DFT results

When Pb2YSbO6 [Fm-3m, cubic] is calculated with HSE06, the calculated band gap is 3.61 eV.